First-principles data

## trigonal Ti3Cr3CN5 [#156], P replacing N (PN) (site 1 of 5), 1 of 20 replaced
HSE06 hybrid DFT results
remark: not the ground state; doubtful: the cell isn't fully relaxed
substitution energy E_sub: 4.4 eV

## cubic Ti3Cu3O [#227], C replacing O (CO), 1 of 4 replaced
vdW-DF-cx results
average DOS within approximately ±0.4 eV of the Fermi level: 0.880 states/eV per atom

## tetragonal PtAu4(101) slab [#87], thickness t = 6.9 Å
r2SCAN+SOC results
average DOS within approximately ±0.2 eV of the Fermi level: 0.357 states/eV per atom

## cubic NaAu3TiTe4 [#215], Se replacing Te (SeTe), 6.25% Se doping
HSE06 hybrid DFT results
computed largest E_g near the Fermi energy: 1.307 eV
computed gap between the highest occupied and lowest unoccupied levels: 1.307 eV

## monoclinic MgGaAs(100) slab [#5], thickness t = 11.1 Å
r2SCAN meta-GGA results
valence band maximum below the vacuum level: 4.4 eV

## orthorhombic IrNi3Si2 [#26], neutral Si monovacancy (VSi) (next to 1 Ir and 8 Ni), 24-atom cell, chemical potentials of the pure elements
HSE06 hybrid DFT results
remark: doubtful: it includes the strain energy of another functional's geometry
defect formation enthalpy ΔH_f: 3.9 eV

## orthorhombic Mn6Fe3Co2Ge [#65]
PET-OMat-S (machine-learned potential) results
formation enthalpy: 0.0 eV atom⁻¹

## FeCo6Ni2, thin (001)-oriented layer, slab thickness of about 10 Å, indexed in the ordered cell, Co atoms nearest the surface replaced with Pd
DFT (PBEsol) results
magnetization M: 1.2 Bohr magnetons per atom

## SrCaNCl [R3m], (11-20) surface, 7.5 Å film
HISS results
E_vac − E_CBM: 1.2 eV

## orthorhombic SiGe [#44], neutral Si-on-Ge antisite defect (SiGe) (next to 3 Ge and 1 Si), periodic cell with 32 atoms
r2SCAN meta-GGA results
mean radial displacement of the defect's first coordination shell (positive outward): -0.035 Å
largest host-atom relaxation distance: 0.036 Å

## InAl4As2Sb3 [Cm]
SevenNet-0+D3(BJ) (machine-learned potential) results
G_H: 19.21 GPa
E_VRH: 51.80 GPa
Poisson's ratio (Voigt–Reuss–Hill average): 0.349
empirically predicted hardness H_V: 2.900 GPa
speed of sound (longitudinal, polycrystalline): 4.284 km s⁻¹
transverse sound velocity v_t of the polycrystalline aggregate: 2.065 km s⁻¹

## monoclinic GaAl4P4As(010) slab [#8], thickness t = 5.8 Å
TM results
valence band maximum below the vacuum level: 5.6 eV

## trigonal SrAu2AgZn2 [#164], neutral Au-on-Ag antisite defect (AuAg), 36-atom cell, chemical potentials of the pure elements
BLYP results
remark: doubtful: it includes the strain energy of another functional's geometry
defect formation enthalpy ΔH_f: -0.2 eV

## Sn2PtS6 [C2/m], sheet, 1 layer
HSE06+D3 results
computed electronic band gap: 2.5 eV

## tetragonal Pt4PdNi5 [#123]
HSE06 hybrid DFT results
magnetization M: 0.7 Bohr magnetons per atom

## orthorhombic MgHgS2(100) slab [#33], thickness t = 10.6 Å
DFT (PBEsol) results
valence band maximum below the vacuum level: 6.1 eV

## TiTaNbMo6 [Fmm2]
r2SCAN meta-GGA results
a-axis lattice constant: 4.576 Å
unit-cell parameter b: 13.33 Å
lattice parameter c: 9.518 Å

## trigonal Cd5ZnSe6 [#156], neutral Se monovacancy (VSe) (site 6 of 6), 36-atom cell, chemical potentials of the pure elements
HSE06 hybrid DFT results
remark: doubtful: it includes the strain energy of another functional's geometry
defect formation enthalpy ΔH_f: 3.2 eV

## monoclinic BaN6 [#11]
HISS results
computed smallest valence-to-conduction band gap at the same k-point: 5.644 eV

## rhombohedral Cd8SeTe7 [#160]
PET-OMat-S (machine-learned potential) results
formation enthalpy: -0.5 eV atom⁻¹

## triclinic NbMoS3Se [#1], Sb replacing Se (SbSe), 1 of 6 replaced
rVV10 results
substitution energy E_sub: 1.5 eV

## monoclinic VReCoPt [#10]
vdW-DF2 results
average DOS within approximately ±0.4 eV of the Fermi level: 0.834 states/eV per atom

## tetragonal Y2O2BrI [#99], neutral Br monovacancy (VBr), periodic cell with 48 atoms
r2SCAN+rVV10 results
M_tot per cell: 1 μB
maximum spin magnetic moment on a single atom: 0.026 μB

## AgCu6 [R-3], In substituting for Ag, 1 in 4
DFT (PBEsol) results
average DOS within approximately ±0.4 eV of the Fermi level: 0.294 states/eV per atom